{"compound": "orthorhombic Cu2SnSSe2", "space_group": "#36", "system": "(110) surface plane, film 5.9 angstroms in thickness", "method": "r²SCAN+D3(BJ)-ATM", "ionization potential (IP) [eV]": 5.21}
{"compound": "tetragonal RbNa2SbO4", "space_group": "#121", "system": "(100) surface plane, film 14.9 angstroms in thickness", "method": "PBEsol", "ionization potential (IP) [eV]": 6.33}